Computed values

Formula  Symmetry  Case  Method  Remark  Result  experiment
TiP-type HfAs  -  +3% biaxial (0001) strain at constant perpendicular cell length  mBEEF  -  reflectance at 589 nm 48.85 %; refractive index at 589 nm 2.700; extinction coefficient at 589 nm 2.725; refractive index at 193 nm 1.762; extinction coefficient at 193 nm 2.500  -
CdSnZn2Te4  I-4  -  HSE06  doubtful: it includes the strain energy of another functional's geometry  energy of formation -0.39 eV/atom  -
orthorhombic AuAl  #63  -  r2SCAN  -  lattice constant a 3.194 Å; lattice constant b 10.30 Å; lattice constant c 4.094 Å; density 11.05 g/cm³; mean distance to the nearest neighbour 2.565 Å  AuAl (monoclinic B31, P21/m): density = 10.7 g/cm³
Ti2NbNi3Cu3Al3  Imm2  at 20 GPa  optPBE-vdW  -  density of states within about 0.4 eV of the Fermi level 0.343 states/eV per atom  -
CsRbK2Ca4As4  I4mm  -  PBEsol  -  hole mass (harmonic mean over directions) 0.844 m_e  -
tetragonal TiCu₂Al  #123  -  r2SCAN  doubtful  elastic constant C12 90.33 GPa  -
tetragonal SrCuSb₂  #129  -  PET-OMat-S (machine-learned potential)  -  lowest optical phonon at the zone centre (negative if imaginary) -85.38 cm⁻¹  -
CaYCo2Ga  Imm2  -  MS1  -  volume 18.4 Å³/atom  -
rhombohedral ZnCuHf₂O₆  #146  -  PBEsol  -  density of states within about 0.2 eV of the Fermi level 0.425 states/eV per atom; spin polarisation near the Fermi level -99.96 %; largest spin moment on one atom 0.620 μB  -
CsKCuBrCl6  P42/mmc  -  r2SCAN  -  volume 29.7 Å³/atom  -
trigonal Ti₃SbO₂  #164  -  HSE06  -  lowest optical phonon at the zone centre (negative if imaginary) 39.17 cm⁻¹  -
orthorhombic Ti₅Mg₃  #65  -  EAM (force field)  -  shear modulus (Hill average) 29.55 GPa; Young's modulus (Hill average) 81.03 GPa; Poisson's ratio (Hill average) 0.371; longitudinal speed of sound in a polycrystal 6.555 km/s; transverse speed of sound in a polycrystal 2.967 km/s; elastic Debye temperature 371.3 K  -
trigonal SnZn₂SeTe₂  #156  -  r2SCAN  -  density 5.225 g/cm³; mean distance to the nearest neighbour 2.645 Å; lattice constant a 4.199 Å; lattice constant c 12.15 Å; mean distance from the Sn site to its 4 nearest neighbours 3.083 Å  -
cubic Mg₂Si  -  -  r2SCAN  -  bulk modulus 59 GPa  bulk modulus = 55 GPa (Voigt average from measured stiffnesses)
orthorhombic ZnHF  #31  -  GW (G0W0 from PBE)  -  calculated smallest direct gap 4.951 eV; median energy of the optical transitions 8.467 eV  -
InGa2Al2P5  I-4m2  -  TM  -  calculated band gap 1.38 eV  -
rhombohedral BaSc₂FeO₆  #148  -  LAK  -  net moment 0.20 μB/atom  -
AuCu  Pm-3m  on the lattice of PdCu  WC+SOC  -  density of states within about 0.2 eV of the Fermi level 0.289 states/eV per atom; mean Fermi velocity 11.08 10⁵ m/s  -
ScIn3AlN5  Imm2  +2% biaxial strain in the (001) plane  vdW-DF-cx  -  calculated smallest direct gap 0.641 eV  -
Mg2Zn2S3Se  R-3m  -  PBEsol  doubtful: the gap is so narrow that the bands may be crossed or inverted  calculated band gap 0.07 eV  -
Ni2AuIn  P4/mmm  -  TASK  -  density of states within about 0.2 eV of the Fermi level 0.264 states/eV per atom; mean Fermi velocity 4.678 10⁵ m/s  -
monoclinic CaMg₃Hf₄Co₆  #6  -  vdW-DF2  -  energy of formation -0.15 eV/atom  -
tetragonal BaCaMnO₄  #107  -  MS-PBEl  -  largest spin moment on one atom 2.645 μB  -
monoclinic Sc₆BC  #10  (001) plane strained biaxially by +0.8%  PET-MAD-S 1.6 (machine-learned potential)  -  energy relative to the unstrained cell 1.229 meV/atom; mean in-plane stress, positive in tension 1.184 GPa  -